* Mg2Zn3O5 in I-4m2: PBEsol elastic stiffness c13 122.0 GPa, elastic stiffness c33 157.4 GPa, elastic stiffness c44 69.55 GPa
* In2Ga3AlP6 in C2: LDA average volume per atom 21.4 Å³ per atom
* hexagonal ScMnO3: LDA electronic DOS in a window of about ±0.4 eV centered on the Fermi energy 0.160 states/eV per atom, spin polarisation near the Fermi level -11.97 %, largest on-site spin moment 3.401 μB [measured: ordered moment = 4 μB (hexagonal, for Mn, 4.2 K, approximate)]
* Nb4CrN5 in I4/mmm, (110) surface, 8.6 Å film: HSE03 (remark: not the ground state) net magnetization 0.31 μB/atom
* Zn2SSe in R3m: PBEsol length of lattice vector a 3.883 Å, cell parameter along the c axis 19.04 Å
* Cd3ZnCl8 in C2/m: MACE-MPA-0+D3(BJ) (machine-learned potential) polycrystalline shear modulus in the Voigt-Reuss-Hill approximation 9.68 GPa, isotropic Young's modulus in the Voigt–Reuss–Hill (VRH) scheme 25.05 GPa, Poisson's ratio (Voigt–Reuss–Hill average) 0.294
* Si3N4, (0001) film, about 7 Å thick, with Sb for the outermost N: r2SCAN ionisation energy 5.43 eV
* Li2GaAlGe2 in R3m, point defect Ga(i) (q = 0), 24-site supercell: PBE maximum displacement of a host atom from its unrelaxed position 0.124 Å
* ReWS4 in Pm: PBE+D3(BJ) length of lattice vector a 5.450 Å, unit cell dimension b 3.124 Å, cell parameter along the c axis 6.290 Å, mass per unit volume 8.066 g/cc, average nearest-neighbor distance 2.390 Å, lattice angle β of the conventional cell 106.7 degrees
* CdHgS2 in Pca2_1, (100) surface plane, 3.6 Å thick: PBEsol computed VBM–CBM gap 1.42 eV
* CdHgBeTe3 in P3m1: PBE length of lattice vector a 4.467 Å, cell parameter along the c axis 11.07 Å, mass per unit volume 6.117 g/cc, average nearest-neighbor distance 2.663 Å, separation of the closest pair of atoms 2.424 Å
* Pb3Sn2SeTe4 in I4mm, (100) surface plane, 6.7 Å thick: PBE conduction band minimum below the vacuum level 4.14 eV
* SnGeO4 in Cmmm, point defect Va(Ge) (q = 0), 24-site supercell: PBE M_tot per cell 3.994 μB, largest on-site spin moment 0.472 μB
* Mo3RuSi4 in P-6m2: AM05 computed VBM–CBM gap 0.00 eV
* RuIrCo3 in I4mm: MACE-MPA-0 (machine-learned potential) (remark: without LO-TO splitting) maximum zone-center phonon frequency (no LO-TO splitting) 214 cm⁻¹
* In2GaAlSb4 in P3m1, (11-20) surface plane, 8.9 Å thick: LDA conduction band minimum below the vacuum level 3.91 eV
* WN in P6_3mc, (10-10) surface plane, 10.0 Å thick: PBEsol electronic DOS in a window of about ±0.4 eV centered on the Fermi energy 0.605 states/eV per atom
* MgCdS2 in R-3m, (11-20) surface plane, 7.6 Å thick: PBE E_surf 0.63 J m-2
* Ge7Si3 in Cm, As substituting for Si (site 1 of 3), 1 in 9: optB88-vdW computed gap between the highest occupied and lowest unoccupied levels 0.000 eV
* WGeSi in I4mm: optB88-vdW elastic stiffness c13 90.53 GPa, elastic stiffness c33 384.6 GPa, elastic stiffness c44 153.2 GPa
* Mo2SSe2Te in P3m1, point defect Cl(Te), biaxial ε∥ = +1.6% on (0001), doping level 1/4: PET-MAD-S 1.6+D3(BJ) (machine-learned potential) substitutional energy -0.66 eV
* In2Al3P5 in Imm2, (100) surface plane, 4.0 Å thick: HSE06@PBE ionisation energy 6.26 eV
* rock-salt InN in Fm-3m: optB88-vdW formation energy 0.02 eV atom⁻¹ [measured: InN (P63mc): formation enthalpy = -4.8 kcal/mol, or -0.104 eV/atom (298 K)]
* rocksalt CaSe in Fm-3m, (001) surface plane, 8.8 Å thick: r2SCAN ionisation energy 4.96 eV
* MgZn3O4 in Cm, (010) surface plane, 8.1 Å thick: PBEsol conduction band minimum below the vacuum level 4.19 eV
* SrBiO2Cl in Cmcm, (100) surface plane, 5.7 Å thick: r2SCAN ionisation energy 6.37 eV
* delafossite CuRhO2 in R-3m, neutral Cu vacancy, under +3% of biaxial strain in the (0001) plane, 28-atom cell, from the pure elements: SevenNet-0 (machine-learned potential) defect formation energy 0.42 eV
* D019 Ti3Sn, (0001) surface plane, 4.8 Å thick: PET-OMat-S (machine-learned potential) E_surf 1.33 J m-2
* FeCo3 in P4/mmm, point defect Va(Fe) (q = 0), 32-site supercell: PBEsol electronic DOS in a window of about ±0.4 eV centered on the Fermi energy 1.160 states/eV per atom, spin polarisation near the Fermi level -49.84 %, M_tot per cell 56.58 μB, largest on-site spin moment 2.644 μB
* TaWCN in Pmm2: PET-OMAD-S (machine-learned potential) formation energy -0.63 eV atom⁻¹
* Ge2N2O in Imm2, (110) surface plane, 11.8 Å thick: PBEsol+D3 E_surf 1.94 J m-2
* TaW3Ge4Si4 in Cm: LDA electronic DOS in a window of about ±0.4 eV centered on the Fermi energy 0.247 states/eV per atom